When CH3 on the DMBD-covered Ru(0001) surface (1.3 DMBD nm⁻²) (1.59 nm² cell, dmbd: 2,3-dimethylbutadiene) is calculated with RPBE//rev-vdW-DF2 (remark: the same calculation in rev-vdW-DF2 missed its lab check on clean surfaces; the clean surface's cell may differ in width), the change in E_ads with respect to the pristine surface (positive = less strongly bound) is 0.15 eV. We ran PBEsol on rescaled r²SCAN geometries on P migration by the interstitial mechanism in TaN (P-62m) (at rest P takes a site of N and pushes that atom out) (remark: not checked against measurements; the small cell strains the interstitial, raising its energy; the small cell strains the saddle, raising its energy; a lower path may have been missed) and found that its classical migration barrier in the [001] direction (no zero-point correction) is 4.66 eV and its migration energy E_m along [001] including r2SCAN ZPE is 4.65 eV. When inward diffusion of H on Si/Ti-terminated TiSi2 (C54) (131) (axes a < b < c, the most weakly bound atom of an adsorbed layer of 9.5 H atoms/nm² (7 per cell), with the others left on the surface, from its most stable site up to 2.15 Å deep to that 2.15 to 4.3 Å deep, no tunneling) is calculated with rev-vdW-DF2 + harmonic transition-state theory (remark: not checked against measurements), the log₁₀ rate constant (s⁻¹) at 200 °C is 7.7, the log₁₀ rate constant (s⁻¹) at 300 °C is 8.6 and the log₁₀ rate constant (s⁻¹) at 400 °C is 9.3. We ran ωB97M-V//ωB97X-D3(BJ) on the gas-phase protolysis Ir(acac)(CO)2 + (CH3)2NNH2 → Ir(CH3N(CH3)NH)(CO)2 + Hacac (Hacac: acetylacetone (enol), acac: acetylacetonate) (remark: this method missed its lab check on activation energies; the saddle lies below the separated products) and found that its H(TS) − H(separated reactants) at 298 K on the singlet (S = 0) surface is 55.8 kJ mol⁻¹. When a Zn atom (bonded to 4 O; 3.72 Å from the defect) at interstitial H (charge -1; as a hydroxyl; nearest metals Zn at 2.4 Å, Zn at 2.4 Å, Zn at 2.7 Å, Zn at 2.7 Å and Zn at 3.0 Å) in amorphous InZnO_x (In/Zn = 1/5) is calculated with r²SCAN (remark: not checked against measurements; a learned potential made the glass; it may ionize in a larger cell; metals trap two of the electrons, and in HSE06 such forms are almost never as stable as charge +1; includes a lasting rearrangement of the glass; without the cell's charged background, about 0.2 eV higher per unit of positive charge; with the core hole its sign may differ), the initial-state Zn 1s core-level binding energy shift relative to the Zn average in the defect-free film is 0.54 eV and the initial-state contribution to the Zn 1s binding energy shift, referenced to the same atom with no defect present is 0.07 eV. When self-trapped holes (a peroxide at charge +2) in amorphous In-Ga-Zn oxide (In:Ga:Zn = 2:3:1) (within a few Å of a VBM O site, initial bond lengths: O–Ga 1.86 Å, O–Zn 1.88 Å, O–In 2.06 Å) is calculated with HSE06 (relaxed in HSE06) (remark: a learned potential made the glass; not checked against measurements, and a related check on crystals missed; one site in one model; a lower form of another sort isn't counted), the (+2/+1) level's depth below the conduction band minimum is 1.31 eV and the (+2/+1) level relative to the valence band maximum is 1.34 eV. We ran r²SCAN on interstitial Pd in ferroelectric LiNbO3 (R3c) (remark: this charge state isn't settled) and found that its palladium Bader net charge at a total defect charge of +6 is 1.67 e. We ran PBEsol on r²SCAN+rVV10 geometries on a wurtzite AlN(0001) slab between two TaC(110) contacts held at equal potential (8 cation layers thick, rock-salt TaC strained to match the film, abrupt interfaces, single domain) (remark: the same calculation in r2SCAN+rVV10 missed its lab check; an electrode reconstructed; includes any change in the interface's bonding) and found that its Φ_n(P away from electrode) − Φ_n(P toward electrode) is 0.09 eV. When argon interstitial migration in WN (Pm-3m) (at the energy minimum Ar displaces one N atom and sits on its lattice site) is calculated with r²SCAN + harmonic transition-state theory (remark: not checked against measurements; the lowest interstitial has a host atom off its site, which may take a high barrier to reach; in the undisturbed crystal it would dissolve less, bind to vacancies much more strongly and perhaps move faster; the small cell strains the interstitial, raising its energy; one saddle of the network is mostly a move of host atoms, with an assumed prefactor; a lower path may have been missed; most of the impurity would be trapped at vacancies, so a measured diffusivity would be lower; reaching this path from the most stable site may cost more), the log10 of the diffusion coefficient in m²/s at 100 °C is -60.2, the log10 of the diffusion coefficient in m²/s at 400 °C is -36.8, the log10 of the diffusion coefficient in m²/s at 800 °C is -26.0, the diffusion E_a (local Arrhenius slope, 400 °C) is 3.89 eV and the log10 D_0 (D_0 in m²/s, T = 400 °C) is -7.7. When C in place of Si close to the boundary between the SiO2 film and the 4H-SiC(1-100) substrate (interface 1, depth 2.7 Å into a-SiO2, 4 oxygen neighbors) is calculated with HSE (remark: one site in one model; one charge is only metastable; this method missed its lab check; includes rebonding), the offset ΔQ of the potential energy minima in the configuration coordinate diagram, 0/-2 is 15.8 amu^½ Å. When Pd(Ge) in rutile GeO2 (charge -1, spin 1/2, about C2h symmetry, nucleus: O with 2 Ge at 1.84 to 1.86 Å and 1 Pd at 1.99 Å, 1.99 Å from the atom with the most spin, mean of 2 alike) is calculated with HSE, the p contribution to the site's PAW-sphere spin magnetisation is 0.022 electrons. When an O atom (bonded to 3 In; 3.27 Å from the defect) at interstitial H (charge +1; as a hydroxyl; nearest metals Zn at 2.4 Å, Zn at 2.4 Å, In at 2.6 Å, Ga at 2.7 Å and In at 2.9 Å) in In-Ga-Zn oxide (amorphous, 5:1:6 metal atomic ratio) is calculated with r²SCAN (remark: not checked against measurements; a learned potential made the glass; without the cell's charged background, about 0.2 eV higher per unit of positive charge; with the core hole its sign may differ), the initial-state O 1s core-level binding energy shift relative to the O average in the defect-free film is -0.35 eV and the initial-state contribution to the O 1s binding energy shift, referenced to the same atom with no defect present is 0.18 eV. We ran r²SCAN on an O atom (bonded to 1 In and 3 Zn; 3.14 Å from the defect) at an O vacancy with one H 3.6 Å away (charge -1; as H on metal; the missing O was bonded to 1 In and 3 Zn; the metals nearest to the vacant site are In at 2.0 Å, Zn at 2.1 Å, In at 2.4 Å, In at 2.6 Å and Zn at 3.1 Å) in amorphous InZnO_x (In/Zn = 1/1) (remark: not checked against measurements; a learned potential made the glass; it may ionize in a larger cell; metals trap two of the electrons, and in HSE06 such forms are almost never as stable as charge +1; without the cell's charged background, about 0.2 eV higher per unit of positive charge; with the core hole its sign may differ) and found that its initial-state O 1s core-level binding energy shift relative to the O average in the defect-free film is -0.30 eV and its initial-state contribution to the O 1s binding energy shift, referenced to the same atom with no defect present is 0.00 eV. When diffusion of the interstitial H along the coherent interface of C54 TiSi2(001) with O-terminated α-quartz SiO2(0001) (interface built from 1 and 1 surface cells respectively, rotated 0.1° relative to each other, SiO2 strain components -2.9% and -3.4%, shortest cell edge a and longest c) is calculated with GGA-PBEsol (remark: the same calculation in r2SCAN missed its lab check; an idealized interface), the defect segregation energy with respect to bulk TiSi2 (negative = bound) is -0.39 eV. When the reaction Se (adatom) + Si (top layer) → Se (top layer) + Si (adatom) (an adatom's exchange into the top layer) on clean (2×1)-reconstructed Si0.75Ge0.25(001) under −1.0% epitaxial strain, matched to Si (in-plane supercell area 2.36 nm²) is calculated with rev-vdW-DF2//r²SCAN+rVV10 (remark: not checked against measurements; a bare dimer is flat rather than buckled in some state; one random arrangement of the alloy), the highest minimum-to-saddle barrier is 1.58 eV and the reverse reaction barrier, largest minimum-to-saddle-point rise is 1.33 eV. We ran HSE06-D3(BJ)//r²SCAN+rVV10 on the reaction O-Si(NMe2)3* + NH3 → O-Si(NH2)(NMe2)2* + HNMe2 (co-reactant's ligand exchange; following O-H* + Si(NMe2)4 → O-Si(NMe2)3* + HNMe2; the grafted Si is bonded to one O of the surface) on (101) face of α-cristobalite (SiO2) bearing 4.9 single silanols (≡Si–OH) per square nanometre (A_cell = 1.63 nm²) and found that its slab LUMO energy relative to vacuum after the reaction step (any gaseous product removed) is -0.82 eV. We ran rev-vdW-DF2 on the loss of one H atom from adsorbed CH2CO to the Cu(111) surface, leaving CHCO* and H* and found that its length of the breaking C-H bond in the transition state is 1.55 Å, its absolute value of the transition-state imaginary frequency, frozen slab is 1133 cm-1, its net Bader charge on the adsorbate in the activated complex is -0.29 e and its ΔE_ZPE‡ for the forward reaction is -0.17 eV. We ran rev-vdW-DF2//r²SCAN+rVV10 on the reaction AsH3(g) + CH3* → AsH2* + CH4(g) (exchange with a surface group; the molecule's H atom bonds to the surface group's C atom, and the rest of the molecule stays on the surface) at a surface Al atom on AlSb (110) surface, otherwise clean (neighbouring Sb atom carrying H, lateral cell area 1.61 nm²) (remark: not checked against measurements) and found that its energy barrier measured from the adsorbed state is 0.97 eV, its E_TS relative to separated reactants is 0.26 eV and its energy barrier of the reverse surface reaction, from adsorbed products is 1.21 eV. We ran r²SCAN on N(O) in m-ZrO2 (at the O site with 3 Zr neighbors (average distance 2.09 Å), spin moment 1 μB in the +4 charge state and 0 μB in the +3 charge state, with the +3 charge state in a metastable structure) (remark: it has rearranged away from the named sites; one charge is never the lowest (negative U); the host also self-traps holes; from an extrapolated curve; such barriers missed their lab check, and real ones can be far lower) and found that its classical hole capture barrier at charge +3 from the configuration coordinate diagram is 0.06 eV and its E_b (Marcus), hole capture, q = +3 is 0.05 eV. When the gas-phase abstraction pathway from Nb(CH3)3Cl2 + OH to Nb(CH2)(CH3)2Cl2 + H2O is calculated with ωB97X-D3(BJ) (remark: a species has a lower, rearranged form), the change in entropy from reactants to products at 298 K and 1 bar is 18.7 J/(mol K) and the ZPE correction to ΔH_rxn is -0.6 kJ mol⁻¹. We ran optB86b-vdW on r²SCAN geometries on vacancy-mediated migration of zinc in CoSi2 (Fm-3m) (on the Si sublattice, in a pair with one Si vacancy) (remark: not checked against measurements; a structure wasn't relaxed in its final electronic state) and found that its solute–vacancy binding enthalpy at 0 K (positive when the pair is bound) is 0.11 eV. We ran HSE on As(Ga) in β-Ga2O3 (charge +1, spin 1/2, on the Ga site with 4 O at a mean 1.84 Å, about Cs symmetry, nucleus: O with 1 As at 1.92 Å and 3 Ga at 2.04 to 2.08 Å, 1.92 Å from the atom with the most spin) (remark: this charge is never the stable one) and found that its p contribution to the site's PAW-sphere spin magnetisation is 0.200 electrons. When ZrO2:Sn (Pca2₁, Sn on 6.25% of cation sites) (Zr30Sn2O64 SQS (one configuration), (001) film strained biaxially by -2%, collective polarization reversal with role reversal of polar and spacer layers) is calculated with r²SCAN+rVV10, the V_TS per cation is 33.02 Å3 and the calculated bandgap (at the transition state) is 4.38 eV. When a wurtzite Ga0.67Sc0.33N(0001) film sandwiched between Si-terminated NiSi2(111) electrodes under short-circuit conditions (8 cation planes thick, ordered alloy with zigzag chains of the rarer cation, fluorite-type NiSi2 strained to fit the film, abrupt single-domain model, at the interface that the polarization points toward) is calculated with r²SCAN+rVV10 (remark: not checked against measurements), the number of contacts from film Ga to electrode Si, normalized by interface area is 7.0 per nm², the minimum distance between Ga in the film and Si in the electrode is 2.52 Å, the average Ga(film)–Si(electrode) contact distance is 2.55 Å, the number of contacts from film Sc to electrode Si, normalized by interface area is 8.2 per nm², the minimum distance between Sc in the film and Si in the electrode is 2.76 Å and the average Sc(film)–Si(electrode) contact distance is 3.08 Å.